Simulation summary

When L12 Fe3Ni (space group Pm-3m) is calculated with r2SCAN meta-GGA, the volume per atom is 12 Å³/atom. When Pd4InGe (space group Pnma, orthorhombic) is calculated with Meep, on r2SCAN, the WGP extinction ratio at 248 nm is 23.2 dB and the transmittance of the wire-grid polariser at a wavelength of 248 nm is 44 %. When V2As24O41(010) surface (space group P222, orthorhombic) is calculated with r2SCAN meta-GGA (remark: perhaps lowered by a distortion), the surface energy per unit area is 0.1 J/m^2. When the (011) surface of (C4H4N2)(C2I2) (space group P-1) is calculated with r2SCAN+rVV10, the surface energy per unit area is 0.1 J/m^2. When TaNb2C2 (space group R-3m) is calculated with the bands' velocities (r2SCAN, with PBEsol's spin-orbit correction), the r2SCAN plasma frequency is 5.03 eV. When NaSrCu (space group P-3m1, trigonal) is calculated with r2SCAN meta-GGA, the volume per atom is 35 Å³/atom. When Sr3La4O9 (space group Cc, monoclinic) is calculated with AMSET (on r2SCAN's bands) (remark: without piezoelectric scattering), the photodiode electron mobility μ_n is 3.6 cm²/Vs and the hole mobility in the photodiode is 2.5 cm²/Vs. We ran r2SCAN+rVV10 on Ba3Rh2In2 (space group Pbcm, orthorhombic) and found that its crystallographic density D_x is 6.78 g/cm^3, its formation energy ΔE_cp relative to the most competing phases is 17 meV per atom, its cohesive energy is 3.82 eV atom⁻¹ and its Fermi-level density of states is 0.60 per eV per atom. We ran r2SCAN meta-GGA on Nb4ZnSi(111) surface (space group P4/mcc, tetragonal) and found that its E_vac − E_F is 4.0 eV. We ran r2SCAN meta-GGA on CuVF6 (space group P-1) and found that its volume per atom is 12 Å³/atom. We ran GGA-PBEsol on padmaite (BiPdSe) and found that its bulk modulus B is 95 GPa. We ran strained cells' stresses (r2SCAN) on wurtz-stannite Cu2MgSiS4 and found that its longitudinal elastic constant c_l (input to AMSET) is 123 GPa. We ran r2SCAN meta-GGA on Fe3Co4Ge(100) surface (space group P4/mmm, tetragonal) and found that its surface energy per unit area is 2.3 J/m^2. We ran r2SCAN meta-GGA on Ba3Lu2O7 (space group I4/mmm, tetragonal) and found that its shear modulus of elasticity is 56 GPa and its Young's modulus of elasticity is 142 GPa. We ran r2SCAN meta-GGA on Dy2NiSi2 (space group C2/m, monoclinic) and found that its shear modulus of elasticity is 68 GPa and its Young's modulus of elasticity is 168 GPa. We ran r2SCAN meta-GGA on ZrTi3N4(01-18) surface (space group R-3m, rhombohedral) and found that its E_vac − E_F is 2.6 eV.